amorphous In-Ga-Zn oxide (In:Ga:Zn = 4:2:3), O atom (neighbours Ga at 1.82 Å (which has 4 O), Ga at 1.93 Å (5 O), In at 2.19 Å (5 O); 3.68 Å from the defect) at interstitial H (charge -1; as H on metal; nearest metals In at 1.8 Å, In at 2.1 Å, Zn at 2.5 Å, Ga at 2.5 Å and Zn at 3.2 Å) / LAK on r²SCAN geometries (remark: such values missed their lab check; a learned potential made the glass; usually not the lowest form at this charge) / ¹⁷O QCC (C_Q) 3.68 MHz / electric field gradient asymmetry parameter 0.72
amorphous phase of In-Ga-Zn-O with 1:3:6 cation stoichiometry, O atom (neighbours Ga at 1.86 Å (which has 4 O), Zn at 1.96 Å (4 O), In at 2.15 Å (6 O); 2.49 Å from the defect) at an O vacancy (charge +2; the missing O was bonded to 1 Ga and 3 Zn; nearest metals Zn at 2.1 Å, Ga at 2.3 Å, Zn at 2.5 Å, Zn at 2.6 Å and Zn at 3.1 Å) / LAK on r²SCAN geometries (remark: such values missed their lab check; a learned potential made the glass; includes a lasting rearrangement of the glass; the sign means little, as η is near 1) / ¹⁷O QCC (C_Q) 4.00 MHz / electric field gradient asymmetry parameter 0.99